{"compound": "CdNaAsO4", "space_group": "Pnma", "method": "r2SCAN shifted to the HSE06 gap", "absorption threshold for vertical transitions at α = 1 μm⁻¹ [eV]": 4.67, "calculated onset–gap separation (E_onset − E_gap) [eV]": 0.61, "absorption threshold for vertical transitions at α = 10 μm⁻¹ [eV]": 5.43, "589 nm absorption coefficient due to k-conserving transitions [per μm]": 0.00, "ideal solar cell efficiency for a 0.5 μm thick absorber with direct absorption only [%]": 0.0}
{"compound": "SrSn4Te5", "space_group": "Immm", "method": "r2SCAN+rVV10", "band gap pressure coefficient [meV/GPa]": -64.1, "calculated band-gap deformation potential dE_g/d ln V [eV]": 2.84, "calculated hydrostatic deformation potential of the lowest direct gap (dE/d ln V) [eV]": 2.93, "bulk modulus [GPa]": 44.3}
{"compound": "Pt3PdCa2", "space_group": "R-3m", "method": "r2SCAN meta-GGA", "ε2 at 0.5 eV excluding the intraband (Drude) term": 63, "ε2 at 0.75 eV excluding the intraband (Drude) term": 32, "ε2 at 1 eV excluding the intraband (Drude) term": 24, "ε2 at 1.25 eV excluding the intraband (Drude) term": 31, "ε2 at 1.5 eV excluding the intraband (Drude) term": 32, "ε2 at 2 eV excluding the intraband (Drude) term": 15}
{"compound": "PuLiF4", "space_group": "I4_1/a", "method": "r2SCAN shifted to the HSE06 gap", "absorption threshold for vertical transitions at α = 1 μm⁻¹ [eV]": 3.90, "calculated onset–gap separation (E_onset − E_gap) [eV]": 0.18, "absorption threshold for vertical transitions at α = 10 μm⁻¹ [eV]": 6.85, "589 nm absorption coefficient due to k-conserving transitions [per μm]": 0.00, "ideal solar cell efficiency for a 0.5 μm thick absorber with direct absorption only [%]": 0.1}
{"compound": "Cu4Pt5Mn", "space_group": "Pmma", "method": "r2SCAN meta-GGA", "logarithmic volume derivative of the magnetic moment": 0.39, "bulk modulus [GPa]": 198}
{"compound": "AgPt3Fe2", "space_group": "P4/mmm", "method": "r2SCAN meta-GGA", "Fe–Pt nearest-neighbor distance [Å]": 2.63, "NN Ag–Ag separation [Å]": 2.78}
{"compound": "W2CrKO8", "space_group": "P-3m1", "method": "r2SCAN+U", "formation energy from the elements [eV atom⁻¹]": -2.27}
{"compound": "Ba6PS3Cl2", "space_group": "C2/m", "method": "r2SCAN+rVV10", "formation energy from the elements [eV atom⁻¹]": -2.28}
{"compound": "NaAc(TeO3)2", "space_group": "C2/c", "method": "r2SCAN meta-GGA", "mean Bader charge on sodium atoms [e]": 0.88, "mean Bader charge on actinium atoms [e]": 2.41, "mean Bader charge on tellurium atoms [e]": 2.26, "mean Bader charge on oxygen atoms [e]": -1.30}
{"compound": "Cs2Br3Cl6", "space_group": "C2/c", "method": "r2SCAN+rVV10", "calculated minimum direct energy gap [eV]": 0.24}
{"compound": "RbK2Sn2Cl7", "space_group": "Imm2", "method": "r2SCAN+rVV10", "ΔE_hull [meV atom⁻¹]": 64, "cohesive energy per atom [eV atom⁻¹]": 3.28, "crystal density [g cm⁻³]": 2.70, "DFT+SOC formation energy [eV atom⁻¹]": -1.714}
{"compound": "SnBaO2", "space_group": "P2_1/c", "method": "r2SCAN meta-GGA", "mean Bader charge on barium atoms [e]": 1.55, "mean Bader charge on tin atoms [e]": 1.24, "mean Bader charge on oxygen atoms [e]": -1.39}
{"compound": "AlAuAg2Y4", "space_group": "R-3m", "method": "r2SCAN meta-GGA", "real part of the dielectric function at 633 nm": -0.73, "imaginary permittivity ε″ at 633 nm": 12}
{"compound": "AlAuY", "space_group": "Pnma", "method": "r2SCAN meta-GGA", "ε2 at 0.5 eV excluding the intraband (Drude) term": 46, "ε2 at 0.75 eV excluding the intraband (Drude) term": 35, "ε2 at 1 eV excluding the intraband (Drude) term": 33, "ε2 at 1.25 eV excluding the intraband (Drude) term": 27, "ε2 at 1.5 eV excluding the intraband (Drude) term": 21, "ε2 at 2 eV excluding the intraband (Drude) term": 16}
{"compound": "AgRu3Sc4", "space_group": "R-3m", "method": "r2SCAN meta-GGA", "N_3d(EF) of Sc in states/(eV·Sc atom)": 0.34, "N_4d(EF) of Ru in states/(eV·Ru atom)": 0.29, "N_4d(EF) of Ag in states/(eV·Ag atom)": 0.050}
{"compound": "Ca2ZnBi2", "space_group": "Cmc21", "method": "r2SCAN+rVV10", "V/N [Å^3/atom]": 29.1}
{"compound": "InFeRbF6", "space_group": "C2", "method": "r2SCAN+U shifted to the HSE06 gap", "absorption threshold for vertical transitions at α = 1 μm⁻¹ [eV]": 6.02, "calculated onset–gap separation (E_onset − E_gap) [eV]": 3.23, "absorption threshold for vertical transitions at α = 10 μm⁻¹ [eV]": 7.57, "589 nm absorption coefficient due to k-conserving transitions [per μm]": 0.00, "ideal solar cell efficiency for a 0.5 μm thick absorber with direct absorption only [%]": 0.3}
{"compound": "Co2YAsN", "space_group": "Cmcm", "method": "r2SCAN meta-GGA", "stiffness matrix element C44 [GPa]": 80.9, "stiffness matrix element C55 [GPa]": 102, "stiffness matrix element C66 [GPa]": 78.0}
{"compound": "Hf4Cu3SrO12", "space_group": "Im-3", "method": "r2SCAN+U", "principal EFG component Vzz at the Sr site [×10²¹ V/m²]": 0.00, "principal EFG component Vzz at the Cu site [×10²¹ V/m²]": -11.2, "copper electric field gradient (EFG) asymmetry parameter": 0.18, "magnitude of e²qQ/h at the Cu site [MHz]": 59.3, "highest ν_NQR(Cu) [MHz]": 29.8, "principal EFG component Vzz at the Hf site [×10²¹ V/m²]": -0.76}
{"compound": "AlCmO3", "space_group": "R-3c", "method": "r2SCAN meta-GGA", "Al 3p orbital occupancy per atom": 0.6, "barycentre of the filled part of the Al 3p band referenced to the valence band edge Ev [eV]": -4.63, "Cm 6d orbital occupancy per atom": 1.2, "occupied Cm 6d band center relative to the VBM [eV]": -3.38, "Cm 5f orbital occupancy per atom": 7.1, "occupied Cm 5f band center relative to the VBM [eV]": -1.07}
{"compound": "Hg4Na3CsF12", "space_group": "Im-3", "method": "r2SCAN meta-GGA", "formation energy from the elements [eV atom⁻¹]": -2.12}
{"compound": "AlCuBaP2", "space_group": "Cmme", "method": "r2SCAN shifted to the HSE06 gap", "calculated onset–gap separation (E_onset − E_gap) [eV]": 0.56, "absorption threshold for vertical transitions at α = 10 μm⁻¹ [eV]": 2.21, "589 nm absorption coefficient due to k-conserving transitions [per μm]": 9.6, "ideal solar cell efficiency for a 0.5 μm thick absorber with direct absorption only [%]": 17.1}
{"compound": "Rh2InSi", "space_group": "Pmmn", "method": "r2SCAN meta-GGA", "Rh 4d orbital occupancy per atom": 8.4, "DOS-weighted average of E − EF over occupied Rh 4d states [eV]": -2.75, "In 5s orbital occupancy per atom": 1.2, "DOS-weighted average of E − EF over occupied In 5s states [eV]": -5.54, "In 5p orbital occupancy per atom": 1.9, "DOS-weighted average of E − EF over occupied In 5p states [eV]": -3.14}
{"compound": "PaTl2LiSe4", "space_group": "P2/m", "method": "r2SCAN+rVV10", "Se 4p orbital occupancy per atom": 4.5, "barycentre of the filled part of the Se 4p band referenced to the valence band edge Ev [eV]": -2.10}